## Cr + Pb system (two neutral atoms in free space), lowest-energy electronic state found
scalar-relativistic r2SCAN results
energy of the second-lowest electron configuration found relative to the lowest at r = 0.3 Å: 0.23 eV
energy of the second-lowest electron configuration found relative to the lowest at r = 0.5 Å: 0.43 eV
energy of the second-lowest electron configuration found relative to the lowest at r = 1 Å: 0.63 eV
energy of the second-lowest electron configuration found relative to the lowest at r = 1.1 Å: 0.23 eV
energy of the second-lowest electron configuration found relative to the lowest at r = 1.2 Å: 0.23 eV
energy of the second-lowest electron configuration found relative to the lowest at r = 1.3 Å: 0.01 eV

## amorphous oxide with a metal composition of In:Ga:Zn = 5:1:3, metal atom (of those within 4 Å) whose 1s level changes most at an O vacancy (charge +2)
HSE06 on r2SCAN geometries results
remark: such values missed their lab check, which had only other elements; a learned potential made the glass; some sites aren't minima in HSE06; some sites include a lasting rearrangement of the glass
mean abs(C_Q) of ¹¹⁵In over 10 sites where the atom is In: 295 MHz
smallest absolute ¹¹⁵In quadrupole coupling constant C_Q among 10 sites where the atom is In: 132 MHz
maximum magnitude of the ¹¹⁵In quadrupolar coupling constant C_Q over 10 In sites: 394 MHz
site-to-site variation in the absolute ¹¹⁵In quadrupole coupling constant C_Q (1σ, 10 indium sites): 78 MHz

## amorphous InGaZnO<sub>4</sub> with no adsorbates or capping groups, etch step COF2(g) → COF (on 1 Ga and 1 O) + F (on 2 Zn) (COF2 breaking its C-F bond), supercell cross-section 1.16 nm²
rev-vdW-DF2//r2SCAN+rVV10 results
remark: not checked against measurements; a higher saddle may lie on the way; one patch of a glass that a learned potential made; the path starts from an adduct; the saddle covers only a later part of the step; the saddle covers only part of the step
back-reaction barrier: 0.77 eV

## reaction ZnH<sub>2</sub>(g) + e⁻ → ZnH⁺(g) + H⁻(g) + e⁻
CCSD(T)//ωB97X-D3(BJ) results
remark: not checked against measurements
thermochemical threshold at 0 K: 10.47 eV

## gaseous TiCpCl⁻, quartet, anion of: chloro(cyclopentadienyl)titanium
PBE0-D3(BJ)//ωB97X-D3(BJ) results
remark: the doublet is spin-contaminated, so the true gap may differ much; a ground state's spin is unsure
doublet-state electronic energy with respect to the quartet state: 0.34 eV

## NH(ads) → H(ads) + N(ads) on Mo(110) at 12.5 nm⁻² NH precoverage, cell cross-section 1.12 nm^2
RPBE//rev-vdW-DF2 results
remark: not checked against measurements; the layer rearranges into a higher form than its reference, and a lower one may exist
energy change of the surface reaction, each species adsorbed on its own: -0.06 eV

## the gas-phase reaction WOCl4 + H2 → W(O)HCl3 + HCl
PBE0-D3(BJ) results
remark: not checked against measurements
ΔrH(298 K): 63.8 kJ/mol
molar reaction entropy Δ_rS_m at 298 K and 1 bar: 42 J/(mol K)

## reactant complex of the gas-phase ligand exchange CuCl + Al(N(CH3)2)3 → Cu(N(CH3)2) + Al(N(CH3)2)2Cl, spin singlet
ωB97X-D3(BJ) results
entropy change from the isolated reactants at 298 K and 1 bar: -148.0 J/(mol K)
d(Cu–Al) of the additional bond between the reactants: 2.58 Å
Mayer bond order of the additional Cu–Al bond between the two reactants: 0.13
Hirshfeld fragment charge (first reactant): -0.14 e

## H at an interstitial site in amorphous Ga-Zn oxide (Ga:Zn = 1:1 at. ratio), 162-atom model no. 6, E<sub>F</sub> = E<sub>CBM</sub>, chemical potential from ½H<sub>2</sub>
r2SCAN results
remark: a learned potential made the glass; not checked against measurements
minimum formation energy among the sites for charge +1: -0.64 eV
formation energy at the most stable site in charge state -1 (hydride only at charge -1): 0.61 eV

## Si(100)-(2×1), with one Cl on each dimer atom, etch step (*O)(*Si)(*SiCl)SiCl + HCl(g) → (*Si)(*SiCl)SiCl2···*OH (HCl adding across the Si-O back bond; O inserted in one of its back bonds), 1.18 nm² cell
r2SCAN+rVV10 results
remark: not checked against measurements
energy of adsorption before reaction (negative = favourable): -0.15 eV
ΔE<sub>rxn</sub> from isolated reactants to product: 1.07 eV
reaction energy at the most favourable site found (product relative to separated reactants): 0.96 eV

## isolated Co atom on substrate-free 1H-WS<sub>2</sub> single layer with a through-thickness S divacancy, one S atom missing from each face at the same lateral site
r2SCAN+rVV10 results
remark: not checked against measurements
energy barrier for passing through the monolayer from the landing site: 2.53 eV

## one Ti atom on free-standing pristine monolayer 1H-MoS2, at 4% biaxial tension
rev-vdW-DF2 on r2SCAN+rVV10 geometries results
remark: not checked against measurements; may not be converged; assumes that the spin changes freely
energy barrier for passing through the monolayer from the landing site: 0.59 eV

## Zr + Cs system (two neutral atoms in free space), lowest-energy electronic state found
scalar-relativistic r2SCAN results
HOMO energy at 2.4 Å: -2.81 eV
HOMO energy at 2.6 Å: -2.21 eV
HOMO energy at 2.8 Å: -2.16 eV
HOMO energy at 3 Å: -2.71 eV

## gaseous IrFCl3, name: trichlorofluoroiridium
ωB97X-D3(BJ) results
d(Ir–F): 1.867 Å
shortest centre–ligand Ir–Cl bond distance: 2.188 Å
longest center-to-ligand Ir–Cl distance: 2.208 Å
θ<sub>min</sub>(Cl–Ir–Cl): 92 deg
largest Cl–Ir–Cl bond angle: 176 deg
Cl-Ir-F bond angle (min.): 88 deg

## zinc-blende InP [F-43m], B on In's site next to interstitial H, in its lowest form at each charge
HSE06 results
transition level ε(+/-) measured from the VBM: 1.03 eV
dε(+1/-1)/dP, referenced to the VBM: -29 meV/GPa
pressure coefficient of the depth of the (+1/-1) charge transition level below the conduction band edge: 118 meV/GPa

## O_i at the (101) twin boundary in NiSi (MnP structure), 0.99 at/nm² of solute
LAK + Landauer transport results
remark: the same calculation in r2SCAN missed its lab check on pure metals' clean boundaries; a lower structure may exist; may not be converged
RA_doped − RA_clean: 0.35 fΩ m²
specific resistance (resistance × area): 2.11 fΩ m²
mean electron reflectivity: 56.6 %
Landauer conductance per unit cross-sectional area: 0.2686 ×10¹⁵ S/m²

## natively oxidised molybdenum (modelled by amorphous MoO<sub>3</sub> with 4.1 OH per square nanometre) against amorphous HfO<sub>2</sub> with 6.7 OH per square nanometre, initial uptake of tetrakis(tert-butoxo)hafnium with no inhibitor, gas-phase precursor at a pressure of 10 Pa
transition-state theory on optB88-vdW//r2SCAN+rVV10 (no better than guessing on published processes) results
remark: r2SCAN+rVV10 missed its lab check on sticking probabilities; first steps on ideal surfaces, not a film's selectivity; one patch of a glass that a learned potential made; this approach missed its lab check on selectivity; uptake on oxidised Mo may be too high
log₁₀ of the uptake-rate ratio of oxidized Mo to HfO<sub>2</sub> at 150 °C: 0.0
log₁₀ of the uptake-rate ratio of oxidized Mo to HfO<sub>2</sub> at 250 °C: 0.0
log₁₀ of the uptake-rate ratio of oxidized Mo to HfO<sub>2</sub> at 350 °C: 0.0

## methyl-terminated amorphous SiO<sub>2</sub> with residual OH (2.8 Si-CH<sub>3</sub> and 1.4 OH per nm²), a model of SiOCH, reaction O-H* + Ru(PhEt)(Et-chd) → O-Ru(PhEt)(Et-chd·H)* (Ru(PhEt)(Et-chd) = (1-ethyl-1,4-cyclohexadiene)(ethylbenzene)ruthenium) at a full inhibitor layer of (dimethylamino)trimethylsilane (bound by SiMe3(NMe2) + H* → SiC3H9* + C2H7N; 0.7 per nm²), simulation cell cross-section 1.45 nm²
ωB97M-V//r2SCAN+rVV10 results
remark: not checked against measurements; a spectator ligand has slipped on or left its metal; one patch of a glass that a learned potential made; the slab may have a lower form
E<sub>TS</sub> relative to the separated reactants: 1.49 eV
change in transition-state energy on inhibition, inhibited minus uninhibited, most favourable site on each surface: 1.01 eV

## the gas-phase dissociation SiEt(NMe2)⁺ → SiEt + NMe2⁺
ωB97M-V//ωB97X-D3(BJ) results
remark: not checked against measurements; a ground state's spin is unsure; the ion is taken intact, though it has a lower isomer
reaction energy for dissociation at 0 K: 5.36 eV

## a free-standing (011) film of 8 cation layers cut from polar orthorhombic (Pca21) Hf0.5Zr0.5O2, polar axis c, Hf and Zr in alternate planes, at -3% biaxial strain, bare, faces named by its polarization as cut
r2SCAN+rVV10 results
remark: not checked against measurements; the film left that phase as it relaxed, and what it became depends on the search
average bond distance in metal layer 1 counting from the positively polarised surface: 2.097 Å
average bond distance in metal layer 2 counting from the positively polarised surface: 2.125 Å
average bond distance in metal layer 3 counting from the positively polarised surface: 2.113 Å
average bond distance in metal layer 4 counting from the positively polarised surface: 2.119 Å
average bond distance in metal layer 5 counting from the positively polarised surface: 2.119 Å
average bond distance in metal layer 6 counting from the positively polarised surface: 2.113 Å

## gas-phase reaction SbH2(NEt2) → SbH + HNEt2
transition-state theory on ωB97M-V//PBE0-D3(BJ) results
remark: not checked against measurements; the products need a change of spin
log10 of the high-pressure-limit unimolecular rate constant k∞ in s⁻¹ at 200 °C: -5.4
log10 of the high-pressure-limit unimolecular rate constant k∞ in s⁻¹ at 300 °C: -2.2
log10 of the high-pressure-limit unimolecular rate constant k∞ in s⁻¹ at 400 °C: 0.1

## formation of Rh(CH<sub>2</sub>CHCH<sub>2</sub>)(SiH<sub>3</sub>)<sub>2</sub>(CO) from Rh(CH<sub>2</sub>CHCH<sub>2</sub>)(CO) and Si<sub>2</sub>H<sub>6</sub> by gas-phase oxidative addition
transition-state theory with Eckart tunneling on CCSD(T)//ωB97X-D3(BJ) results
remark: the same calculation in ωB97M-V missed its lab check on rates; in ωB97M-V at 300 °C it's limited by collisions, so only an upper bound; overstated, as the saddle lies below the reactants; may be far slower at low pressure; its basis overbinds saddles with such heavy atoms, so the barrier is probably too low
log10 k<sub>HPL</sub> at 100 °C (k in cm³/molecule/s): -9.5
log10 k<sub>HPL</sub> at 200 °C (k in cm³/molecule/s): -9.4
log10 k<sub>HPL</sub> at 300 °C (k in cm³/molecule/s): -9.4
log10 k<sub>HPL</sub> at 400 °C (k in cm³/molecule/s): -9.4

## SrTiO<sub>3</sub> (perovskite, 8 f.u. cell, 1 Na in place of Sr, 1 F in place of O), most stable configuration found, fully relaxed, monoclinic Cm, pseudocubic a ≤ b ≤ c
LDA results
remark: not checked against measurements; omits the quantum motion that keeps real SrTiO3 non-polar; includes local shifts around the defects
average polar displacement of Ti along a: 0.008 Å
average polar displacement of Ti along b: 0.052 Å
mean polar off-centring of titanium along the c axis: 0.052 Å

## atomic Al adsorbed on Al-terminated Al<sub>3</sub>Ta(110), cell cross-section 1.4 nm^2
rev-vdW-DF2 results
remark: not checked against measurements
adsorbate formation energy averaged over the layer, 0.7 nm⁻², taking Al(s) as the zero of energy for Al: 0.25 eV
adsorbate formation energy averaged over the layer, 17.2 nm⁻², taking Al(s) as the zero of energy for Al: -0.03 eV